With r²SCAN, we obtain for Pd6Au5Al [Immm] a plasma frequency of 5.58 eV, a rms Fermi velocity of 8.51 ×10⁵ m/s, a resistivity times mean free path of 13.9 ×10⁻¹⁶ Ω m², a lowest plasma frequency of 5.51 eV, a highest plasma frequency of 5.65 eV and a resistivity times mean free path along best axis of 13.4 ×10⁻¹⁶ Ω m².